Computed values

isotropic Eliashberg theory in r2SCAN gives tetragonal Ra3Au2 (No. 127) a Tc obtained from the isotropic Eliashberg equations with the r²SCAN functional of 0.0 K.
isotropic Eliashberg theory in r2SCAN predicts that orthorhombic BaCd2 (No. 74) has a Tc obtained from the isotropic Eliashberg equations with the r²SCAN functional of 0.5 K.
isotropic Eliashberg theory in r2SCAN gives cubic Hg3Tl (No. 221) a Tc obtained from the isotropic Eliashberg equations with the r²SCAN functional of 3.1 K.
isotropic Eliashberg theory in r2SCAN gives tetragonal Zr2TiTc2 (No. 139) a Tc obtained from the isotropic Eliashberg equations with the r²SCAN functional of 19.7 K.
isotropic Eliashberg theory in r2SCAN predicts that tetragonal RbPtTl (No. 129) has a Tc obtained from the isotropic Eliashberg equations with the r²SCAN functional of 0.0 K.
isotropic Eliashberg theory in r2SCAN predicts that Li2Ti4N5 (P-3m1) has a Tc obtained from the isotropic Eliashberg equations with the r²SCAN functional of 17.4 K.
When ThSn3 (Pm-3m) is measured, the superconducting temperature is 3.33 K (L1_2). isotropic Eliashberg theory in r2SCAN gives AuCu3-type ThSn3 a Tc obtained from the isotropic Eliashberg equations with the r²SCAN functional of 2.9 K.
isotropic Eliashberg theory in r2SCAN predicts that orthorhombic Sr2GaSn (No. 38) has a Tc obtained from the isotropic Eliashberg equations with the r²SCAN functional of 0.0 K.
isotropic Eliashberg theory in r2SCAN gives TiBe2B2 (P-3m1) a Tc obtained from the isotropic Eliashberg equations with the r²SCAN functional of 6.7 K.
isotropic Eliashberg theory in r2SCAN gives hexagonal Li2ZnSi (No. 194) a Tc obtained from the isotropic Eliashberg equations with the r²SCAN functional of 0.0 K.
isotropic Eliashberg theory in r2SCAN predicts that tetragonal Y2Sc4TlPbC2 (No. 139) has a Tc obtained from the isotropic Eliashberg equations with the r²SCAN functional of 0.0 K.
In experiments on RhTe2 (phase not stated), the superconducting temperature is 1.51 K. isotropic Eliashberg theory in r2SCAN predicts that 1T-rhodium ditelluride (No. 164) has a Tc obtained from the isotropic Eliashberg equations with the r²SCAN functional of 4.0 K.